Calculated properties

Crystal & System & Theory & Remark & Reaction enthalpy at 298 K [eV] \\
\hline
reaction WCl5(g) + 5/2 H2(g) → W(s) + 5 HCl(g) & - & ωB97M-V with measured sublimation enthalpies & this method missed its lab check & -0.28 \\
reaction Ni(iPr-dad)2(g) + 25/2 O2(g) → Ni(s) + 12 CO2(g) + 4 HCN(g) + 13 H2(g) + H2O(g) & iPr-dad: 1,4-diisopropyl-1,4-diazabutadiene & ωB97M(2) with measured sublimation enthalpies & the same calculation in ωB97M-V missed its lab check & -44.72 \\
reaction Cu(hfac)(vtms)(g) + 11/2 H2O2(g) → Cu(s) + vtms(g) + 5 CO2(g) + 3 H2O(g) + 6 HF(g) & hfac: hexafluoroacetylacetonate, vtms: vinyltrimethylsilane, SiC5H12 & ωB97M(2) with measured sublimation enthalpies & the same calculation in ωB97M-V missed its lab check & -20.15 \\
the reaction NiCp2(g) + 3 SiH2Cl2(g) → NiSi(s) + 2 CpH(g) + 2 SiHCl3(g) + H2(g) & - & ωB97M(2) with measured sublimation enthalpies and rev-vdW-DF2's formation energy of the solid & the same calculation in ωB97M-V missed its lab check & -1.10 \\
the reaction Ir(CH2CHCH2)3(g) → Ir(s) + 3 CH2CCH2(g) + 3/2 H2(g) & - & CCSD(T) with measured sublimation enthalpies & - & 3.56 \\
the reaction 6 Al(N(CH3)2)3(g) + 1/2 [ScCl3]2(g) → Al3Sc(s) + 3 AlCl(g) + 18 CH3NCH2(g) + 9 H2(g) & - & CCSD(T) with measured sublimation enthalpies and rev-vdW-DF2's formation energy of the solid & - & 29.36 \\
the reaction 5 TiI4(g) + 29/3 SiH3CH3(g) → Ti5Si3(s) + 20/3 SiI3CH3(g) + 13 H2(g) + 3 CH4(g) & - & ωB97M-V with measured sublimation enthalpies and rev-vdW-DF2's formation energy of the solid & this method missed its lab check & -6.00 \\
reaction TiF4(g) + 11/4 Si3H8(g) → TiSi2(s) + 1/2 SiF2(g) + 3 SiH3F(g) + H2(g) + 11/4 SiH4(g) & - & ωB97M-V with measured sublimation enthalpies and rev-vdW-DF2's formation energy of the solid & this method missed its lab check & -2.01 \\
reaction Rh(hfac)(CO)2(g) + 1/4 CH3OH(g) → Rh(s) + Hhfac(g) + 9/4 CO(g) & Hhfac: hexafluoroacetylacetone (enol), hfac: hexafluoroacetylacetonate & CCSD(T) with measured sublimation enthalpies & - & 0.75 \\